DFT results

Q: What does HSE06 ΔSCF on r2SCAN+rVV10 geometries give for a surface O atom (bonded to 3 Zn, and to In of the adsorbate; level with the adsorbate-free surface's top heavy atom) beside the adsorbed product of the step O-H* + InCp → O-In* + CpH on hydroxylated wurtzite ZnO(0001) surface with 5.6 OH per nm² in bridge sites (surface coverage 0.92 nm⁻²) (remark: its lab check passed, but had no case like this; the slab has an unscreened polarization field; the slab's own field lowers the top's lines by roughly 0.2 eV against the substrate's; the product may have lower forms)?
A: The O 1s core-level binding energy (CLBE, from the surface's pre-adsorption vacuum level, aligned to one measured peak) is 532.24 eV and the O 1s relative binding energy (substrate line set to zero) is -0.88 eV.

Q: What does PBEsol ΔSCF on r2SCAN+rVV10 geometries give for a surface O atom (bonded to H and 2 Ti; 0.9 Å below the adsorbate-free surface's top heavy atom) beside reacted MeSO3H (split into CH3O3S (on Ti) and H (on O)) on hydroxylated anatase TiO2(001), with 4.7 terminal OH per nm² (coverage 0.78 per nm²) (remark: its lab check passed, but had no case like this; the real surface's full reconstruction is left out; other products may be lower)?
A: The O 1s core-level binding energy (CLBE, from the surface's pre-adsorption vacuum level, aligned to one measured peak) is 536.90 eV and the O 1s relative binding energy (substrate line set to zero) is 1.21 eV.